Calculated properties

Compound  Symmetry  Theory  Bulk modulus [GPa]
VSi2N4  P63/mmc  r2SCAN+rVV10  131
PbCuOSe  P4/nmm  DFT-PBEsol  35
indium zirconium selenide In2ZrSe3  P21/m  r2SCAN+rVV10  24
thorium bismuth antimonide ThBiSb  Pnma  r2SCAN+rVV10  76